1. Sn3SiGe2 in Imm2, No. 44, +2% biaxial strain in the (001) plane, other dimensions held: DFT (PBEsol) (remark: doubtful) N(E) within ~0.2 eV of EF 0.104 states/eV per atom
2. Hf2Ag in I4/mmm, No. 139, +3% biaxial strain in the (001) plane: DFT (r2SCAN) N(E) within ~0.2 eV of EF 0.391 states/eV per atom, Fermi velocity averaged over the Fermi surface 4.339 10⁵ m/s, total energy per atom referenced to zero strain 15.22 meV per atom, average in-plane stress (σxx + σyy)/2 (tensile > 0) 3.912 GPa
3. LaYAu2Bi4 in P4mm, No. 99, +2% uniaxial strain along [100]: DFT (PBEsol) N(E) within ~0.2 eV of EF 0.422 states/eV per atom, total energy per atom referenced to zero strain 1.490 meV per atom, σ (uniaxial, tension positive) 1.025 GPa
4. GeSb2Te4 in R-3m, -2.25% uniaxial strain along [1-100]: DFT (LDA) N(E) within ~0.2 eV of EF 0.344 states/eV per atom, total energy per atom referenced to zero strain 2.099 meV per atom, σ (uniaxial, tension positive) -0.985 GPa
5. Re3B in Cmcm, No. 63, -1.5% uniaxial strain along [100]: BLYP N(E) within ~0.2 eV of EF 0.532 states/eV per atom
6. TaMoCSi in R3m, No. 160: DFT (r2SCAN) N(E) within ~0.2 eV of EF 0.771 states/eV per atom, Fermi velocity averaged over the Fermi surface 3.936 10⁵ m/s
7. MgTiSc2 in Pmm2, No. 25, at 8 GPa: DFT (PBEsol) N(E) within ~0.2 eV of EF 1.481 states/eV per atom
8. ordered In0.5Ga0.5Sb in Cm, No. 8: PBEsol+SOC N(E) within ~0.2 eV of EF 0.415 states/eV per atom